Simulation summary

1. Li2WO4 in Fd-3m: DD-r2SCANH with spin-orbit coupling calculated energy band gap 8.01 eV; vs lab value: Li2WO4 (R-3): optical gap 3.5 eV (indirect-transition Tauc fit, Kubelka-Munk Tauc plot)
2. orthorhombic calcium ferrite in Cmc2_1, orthorhombic: HSE06 hybrid DFT calculated energy band gap 4.40 eV; vs lab value: CaFe2O4 (Pnma): band gap 1.9 eV (p-type)
3. antifluorite lithium selenide, start: r²SCAN: GW (G0W0 from r2SCAN) calculated energy band gap 4.95 eV
4. tetragonal strontium sulfate in I4_1/amd, tetragonal: HSE06 hybrid DFT calculated energy band gap 7.59 eV
5. Heusler MnCoGa2 in Fm-3m: r2SCAN meta-GGA calculated energy band gap 0.00 eV
6. tetragonal CuGaBr4 in P-42c, tetragonal: HSE06 hybrid DFT calculated energy band gap 3.35 eV
7. monoclinic CaSnGeO5 in C2/c, monoclinic: r2SCANh calculated energy band gap 4.41 eV
8. orthorhombic Mn2GeTe3 in Pmn2_1, orthorhombic: HSE06 hybrid DFT calculated energy band gap 0.83 eV